DFT results

In<sub>3</sub>GaO<sub>6</sub> in R32, R32-ordered, unlike-pair fraction 50%
functional: SevenNet-l3i5 (machine-learned potential)
ΔE<sub>f</sub>: -1.59 eV/atom